Computed values

Compound  Case  Method  Remark  Isotropic ²⁹Si hyperfine coupling a [MHz]  Axial ²⁹Si hyperfine coupling b (A∥ = a + 2b) [MHz]
Si  interstitial Rh (Rhᵢ), charge 0, spin 1/2, about C2v symmetry, nucleus: Si with 4 Si at 2.35 to 2.36 Å, 4.44 Å from the atom with the most spin, mean of 4 alike  r2SCAN on HSE06 geometries  sensitive to the k-mesh; the isotropic part lacks core polarization  -12.8  -1.95